Calculated properties

- HfSiO4 (I41/amd), vacancy of O next to a vacancy of O, charge +1, spin 1/2, about C2v symmetry, nucleus: Si with 4 O at 1.62 to 1.65 Å, 5.43 Å from the atom with the most spin, mean of 2 alike: r²SCAN on HSE06 geometries ∫(ρ↑ − ρ↓) dV over the atom's Voronoi cell 0.003 electrons
- Si3N4 (amorphous, 4.3 NH2 + 4.3 NH per nm²), C atom (in C5HF6O2, which has no bond to the surface; bonded to 3 F and C; one of 2 alike) of reacted hexafluoroacetylacetone (enol) (split into C5HF6O2 (with no bond to the surface) and H (on N)), θ = 0.86 nm⁻²: PBEsol ΔSCF on r²SCAN+rVV10 geometries (remark: its lab check passed, but had no case like this; one small patch, and a learned potential made the glass; the surface is metastable, as it has a lower form; other products may be lower) BE(C 1s) relative to E_vac of the surface prior to adsorption (single-line experimental calibration) 295.89 eV